We ran r²SCAN+rVV10 on the reaction SiH3CH3(g) → SiH2CH3* + H* (dissociative adsorption) at the two atoms of one dimer (bare Si and bare Si) on clean Si(001)-2x1, one subsurface Sb just under the site (2.36 nm² simulation cell) (remark: not checked against measurements) and found that its adsorption energy prior to reaction, negative for binding is -0.59 eV and its ΔE_rxn from the separated reactants to the product is -2.19 eV.
When an N atom (in C8H24N4Zr; bonded to 2 C and Zr, and to Si of the surface) of reacted Zr(NMe2)4 (split into C6H18ClN3Zr (with Cl from the slab, with no bond to the surface) and C2H6N (on Si)) on Si(100)-(2×1), with one Cl on each dimer atom (coverage 0.85 per nm²) is calculated with r²SCAN on r²SCAN+rVV10 geometries (remark: other products may be lower), the ground-state partial charge on N from Bader analysis is -1.49 e, the N Bader charge (core-hole state, incl. hole charge) is -1.31 e and the ΔN_Bader of the adsorbate (core-hole state minus ground state, overestimates charge transfer) is 0.24.
When C2H5* dissociation to C2H4* + H* on the IrAl(110) surface exposing both Al and Ir is calculated with r²SCAN+rVV10//rev-vdW-DF2 (remark: not checked against measurements), the reaction energy at infinite separation of the adsorbed species is -0.80 eV.
When the reaction hexyne → C6H9* + H* (by C-H scission; hexyne = 3-hexyne) on bare (110) face of molybdenum (1.12 nm² periodic slab model) is calculated with r²SCAN+rVV10, the Bader charge on the reacting Mo atom in the transition state is 0.43 e, the Bader charge on the reacting C atom in the transition state is -0.07 e and the Bader charge on the reacting H atom in the transition state is -0.22 e.
When the gas-phase reaction W(NtBu)2(NMe2)2 + NH3 → W(NtBu)2(NH2)(NMe2) + HNMe2 is calculated with PBE0-D3(BJ) (remark: not checked against measurements; the barrier from the reactants' complex may be much higher), the enthalpy of activation, ΔH‡, at T = 298 K for a single step, with separated reactants as the zero of enthalpy is 41.8 kJ mol⁻¹ and the ΔS‡ (298 K, 1 bar), one step, relative to separated reactants is -169 J/(mol K).
When an In atom (bonded to 5 O; to 6 O without the defect; 3.82 Å from the defect) at interstitial H (charge -1; as a hydroxyl; nearest metals Ga at 2.5 Å, In at 2.7 Å, Zn at 3.0 Å, In at 3.4 Å and In at 3.5 Å) in amorphous InGaZnO4 (cooled at 270 K/ps) is calculated with LAK on r²SCAN geometries (remark: such values missed their lab check, which had only other elements; a learned potential made the glass; it may ionize in a larger cell; metals trap two of the electrons, and in HSE06 such forms are almost never as stable as charge +1), the ¹¹⁵In quadrupole coupling C_Q (eQV_zz/h) is 200 MHz.
When e + SnH3(NCO) → NCO + SnH3+ + 2e (dissociative ionization, gas phase) is calculated with PBE0-D3(BJ)//ωB97X-D3(BJ) (remark: not checked against measurements), the thermodynamic threshold (T = 0 K) is 11.46 eV.
When a pseudomorphic W overlayer on Mo(110) is calculated with r²SCAN+rVV10, the ε = (a∥ − a0)/a0, with a0 from the film's own bcc (110) is -0.6 %.
We ran harmonic transition-state theory on rev-vdW-DF2 on the reaction CHNH* → CNH* + H* on Si-terminated Mo5Si3(110) (remark: this method missed its lab check on barriers; the barrier may be too low, as DFT didn't follow the whole path; a much lower path may exist) and found that its log10 of the rate constant of the forward reaction in s⁻¹ at 200 °C is 2.3, its log10 of the rate constant of the forward reaction in s⁻¹ at 300 °C is 4.5, its log10 of the rate constant of the forward reaction in s⁻¹ at 400 °C is 6.1 and its log10(k_rev/s⁻¹) at 300 °C, per site at unit coverages is 5.8.
We ran optB88-vdW on rev-vdW-DF2 geometries on an ordered monolayer of the phosphonic acid C8H19O3P (R-PO(OH)2 → RPO3H* + ½ H2, R = octyl) on bare Ag(111) (3.97 molecules per nm², 2 per cell) (remark: not checked against measurements; noisy by about 0.05 eV) and found that its substrate workfunction (WF) before SAM deposition is 4.81 eV.
We ran PBEsol + Boltzmann transport with electron-phonon scattering on HfIr3 (Pm-3m) (remark: the same calculation in r2SCAN missed its lab check) and found that its phonon-limited electrical resistivity at 295 K is 10.7 μΩ-cm and its λ_mfp at 295 K, from ρλ/ρe-ph is 7.32 nm.
When the gas-phase dissociation GaMe2(SiCl3)⁺ → GaMe(SiCl3) + CH3⁺ is calculated with ωB97M-V//ωB97X-D3(BJ) (remark: not checked against measurements), the 0 K dissociation energy is 4.40 eV.
When a 4-layer stack of BN in Ab Bc Cb Ba stacking (sites lettered from the bottom, anions in capitals) is calculated with r²SCAN+rVV10 (remark: not checked against measurements), the energy of the valence band top at K measured from the vacuum level above is -5.853 eV, the wavefunction weight on layer 1 from the bottom at the valence band edge Ev is 100 %, the wavefunction weight on layer 2 from the bottom at the valence band edge Ev is 0.00 %, the wavefunction weight on layer 3 from the bottom at the valence band edge Ev is 0.00 %, the wavefunction weight on layer 4 from the bottom at the valence band edge Ev is 0.00 % and the E_CBM at M w.r.t. the vacuum above the top surface is -1.080 eV.
We ran hybrid DFT (HSE06) on wurtzite GaN co-doped with Li (12.5% of cation sites) and Si (25% of cation sites) (0 GPa, Ga30Si12Li6N48 quasirandom supercell, single configuration, one polar domain) (remark: not checked against measurements) and found that its elastic stiffness C11 is 342 GPa, its elastic stiffness C12 is 117 GPa, its elastic stiffness C13 is 89 GPa, its elastic stiffness C33 is 372 GPa and its elastic stiffness C44 is 99 GPa.
When a Zn atom (bonded to 4 O; 3.88 Å from the defect) at an O vacancy holding two H (charge 0; as two H on metals; the missing O was bonded to 1 In and 3 Zn; nearest metals Zn at 2.1 Å, Zn at 2.1 Å, Zn at 2.3 Å, In at 2.3 Å and Zn at 3.2 Å) in a-InZnO (In:Zn = 1:3) is calculated with HSE06 on r²SCAN geometries (remark: such values missed their lab check; a learned potential made the glass), the ⁶⁷Zn NQCC (C_Q) is 17.6 MHz.
We ran r²SCAN+rVV10 on benzene adsorbed on Co(0001), with a full layer of H in fcc hollows (undissociated, 1.19 molecules/nm²) and found that its sum of the net atomic Bader charges over the adsorbate is 0.02 e, its ΔΦ_ads is -0.17 eV and its modulus of the adsorbate's Hirshfeld-projected spin magnetic moment is 0.00 μ_B.